DFT-r2SCAN gives V3MoMn2 (P4/mmm) a nearest-neighbour V–Mn distance of 2.58 Å and a nearest-neighbour V–Mo distance of 2.62 Å.
DFT-r2SCAN predicts that MgRh₄Ir (C2/m) has a nearest-neighbour Rh–Ir distance of 2.68 Å and a nearest-neighbour Mg–Rh distance of 2.69 Å.
DFT-r2SCAN gives RuZn₂Ga (P2₁/m) a smallest zinc–zinc separation d_min of 2.48 Å and a nearest-neighbour Ru–Ga distance of 2.55 Å.
DFT-r2SCAN predicts that SrPd₃Ag₉ (C2/m) has a nearest-neighbour Pd–Ag distance of 2.71 Å, a smallest silver–silver separation d_min of 2.72 Å and a nearest-neighbour Sr–Ag distance of 3.30 Å.